First-principles data

Al2InGa2As5 (Cm) / PBEsol+D3(BJ) / electron effective mass m*: 0.06 m_e
ZrSnS3Te (P3m1) / rVV10 / ΔHf: -0.93 eV atom⁻¹
KCaBr3 (Cmcm), -1.5% biaxial strain parallel to (001) / HSE / computed E_gap: 5.70 eV
ordered Co5Si0.5Ge0.5 (Imm2) / HISS (remark: doubtful: the cell isn't fully relaxed) / computed E_gap: 0.00 eV
AgGaTe2 (P-4m2) / PET-OMAD-S (machine-learned potential) (remark: without LO-TO splitting) / ω_max(Γ): 212 cm-1
Cu2CdSiSe4 (Pmn21), +2.25% shear strain between [100] and [001] / PET-OMat-S (machine-learned potential) / wavenumber of the lowest-lying optical phonon at the Brillouin zone centre (negative if imaginary): 29.80 cm-1
Au3Ge (Pm-3m) / LDA (remark: without LO-TO splitting) / ω_max(Γ): 153 cm-1
BaMgTe2 (Cmcm) / PBEsol+D3 / computed E_gap: 1.16 eV